With hybrid DFT (HSE06), we obtain for KMo3Te3 in P6_3/m a bulk modulus of 28 GPa.
With PET-MAD-S 1.6 (machine-learned potential), we obtain for Ti2Rh8ZnIn3Ga2 in I4/mmm a shear modulus (Hill average) of 38.07 GPa, a Young's modulus (Hill average) of 106.5 GPa, a highest zone-centre vibration of the computed cell of 253.6 cm⁻¹, an energy of mixing from TiRh4Zn2Ga and TiRh4In2Ga in the P4/mmm structure of -1.660 meV/atom and a Poisson's ratio (Hill average) of 0.399.
With r²SCAN+SOC, we obtain for C substituting for P in Ag3PS4 in Pmn21 (1 in 4) a substitution energy of 3.27 eV.
With PET-OMat-S (machine-learned potential), we obtain for Ti5GaSb2 in I4/mcm a bulk modulus of 115 GPa.
Calculations on MnFe2Ga in Immm with DFT (r2SCAN) yield a density of states within about 0.2 eV of the Fermi level of 0.639 states/eV per atom, a mean Fermi velocity of 3.205 10⁵ m/s, a spin polarisation near the Fermi level of 2.28 % and a largest spin moment on one atom of 2.474 μB.
Calculations on MgYNi2Ga2 in P-3m1 with DFT (r2SCAN) yield a lattice constant a of 4.165 Å, a lattice constant c of 6.609 Å, a density of 6.188 g/cm³, a mean distance to the nearest neighbour of 2.569 Å and a shortest distance between two atoms of 2.411 Å.
Calculations on stannite-type Cu2HgSiTe4(100) (film thickness 15.2 Å) with hybrid DFT (HSE06) yield a theoretical band gap of 0.35 eV.
With DFT (PBEsol), we obtain for B substituting for C in CdFeC2O6 in R-3 (1 in 8) (remark: doubtful) a substitution energy of -3.37 eV.
With r²SCAN+rVV10, we obtain for substitutional sulfur on the antimony site (SSb) (7-fold site) in Ba5Sb4 in P2_1/c (1 of 16 replaced) (remark: doubtful: it includes the strain energy of another functional's geometry) a substitution energy of -1.86 eV.
Calculations on a neutral Pd vacancy in Ca2Pd3Ag in R-3m (24-atom cell) with DFT (r2SCAN) yield a density of states within about 0.4 eV of the Fermi level of 0.383 states/eV per atom.
Calculations on V6CrGa in Pm-3 with DFT (r2SCAN) yield a lattice constant a of 4.714 Å.
Calculations on TiS2 in P6_3mc with DFT (LDA) yield a density of states within about 0.2 eV of the Fermi level of 0.206 states/eV per atom.
With DFT (r2SCAN), we obtain for ScPdAg(100) in I4mm (film thickness 8.5 Å) a mean distance to the nearest neighbour of 2.729 Å, a distance between the film's outermost nuclei of 7.043 Å and a shortest distance between two atoms of 2.640 Å.
With PET-MAD-S 1.6 (machine-learned potential), we obtain for substitutional molybdenum on the tantalum site (MoTa) in WC-type TaN (1 of 18 replaced) a substitution energy of 1.70 eV.
With DFT (r2SCAN), we obtain for a (110) slab of MgNbCo2 (thickness ~11 Å, Ga replacing the outermost Mg atoms) (remark: doubtful) a work function of 4.41 eV.
Calculations on substitutional lead on the yttrium site (PbY) in ordered YAs0.5Sb0.5 in R-3m (1 of 14 replaced) with r²SCAN+SOC (remark: doubtful: it includes the strain energy of another functional's geometry) yield a substitution energy of 4.04 eV.
Calculations on an ultrathin sheet of InSiS3 with LAK yield an ionization potential of 6.43 eV.
Calculations on a neutral zinc vacancy (VZn) in CaLa2Zn in P4mm (vs. pure elements, 32 atoms/cell) with r²SCAN+D3(BJ)-ATM+SOC (remark: doubtful: it includes the strain energy of another functional's geometry) yield a formation energy of 0.90 eV.
Calculations on ordered Cs0.5Rb1.5TeCl4Br2 in P-4m2 with PET-MAD-S 1.6 (machine-learned potential) yield a highest zone-centre vibration of the computed cell of 278.4 cm⁻¹ and an energy of mixing from Cs2TeCl4Br2 and Rb2TeCl4Br2 in the I4/mmm structure of 0.729 meV/atom.
Calculations on Ca2Rh4InSb3 in C222 with r²SCAN+SOC yield a density of states within about 0.4 eV of the Fermi level of 0.556 states/eV per atom.
Calculations on tetragonal perovskite SnTiO3 in P4mm with GW (G0W0 from HSE06) yield an onset of strong absorption (10 per μm) of 4.159 eV, a reflectance at 589 nm of 16.57 %, a refractive index at 589 nm of 2.373, an extinction coefficient at 589 nm of 0.000, a refractive index at 193 nm of 2.867 and an extinction coefficient at 193 nm of 0.963.
Calculations on a sheet of TiNbSe in P4/nmm (1 layer) with MS-B86bl yield a theoretical band gap of 0.00 eV.
Calculations on ordered Ga0.25Al0.75As0.75Sb0.25(11-20) in P3m1 (film thickness 6.1 Å) with hybrid DFT (HSE06) yield an ionization potential of 5.61 eV.
Calculations on ordered PbSn2S1.5Se1.5 in P-3m1 with DFT (PBEsol) yield a volume of 25.6 Å³/atom.